Calculated properties

Mn2Co3Ni3 [P4mm, no. 99], copper dopant on a cobalt site (next to 4 Co, 4 Mn and 4 Ni), 16.7% Cu substitution / GGA-PBEsol / density of states N(E) averaged over approximately E_F ± 0.4 eV 1.266 states/eV per atom / spin polarization ratio near the Fermi energy 31.03 % / cell spin magnetic moment 14.13 Bohr magnetons / largest on-site spin moment 2.656 Bohr magnetons
Rh2Al5 [P63/mmc, no. 194], cadmium dopant on an aluminum site (next to 6 Al and 6 Rh), site fraction 1/20 / r²SCAN / density of states N(E) averaged over approximately E_F ± 0.4 eV 0.234 states/eV per atom